Calculated properties

single Sn atom on free-standing ML 1H-NbS₂ with one empty S column, where it lands
functional: rev-vdW-DF2
minimum Sn–S separation: 2.75 Å